crystal	system	theory	remark	(+1/0) charge transition level above the VBM of amorphous In<sub>2</sub>O<sub>3</sub> [eV]
aluminum substituting for indium together with added fluorine near the amorphous HfO<sub>2</sub>/amorphous In<sub>2</sub>O<sub>3</sub> interface	in the amorphous In<sub>2</sub>O<sub>3</sub>, 0.3 Å away from interface 1	HISS	one site in one model; the glass itself may hold the carrier; the passivant doesn't stay bonded at the defect; includes a wider rearrangement of the stack; involves a charge at which the stack's own anions bond to each other; its depth differs with its charge; the same calculation in HSE06 missed its lab check	0.95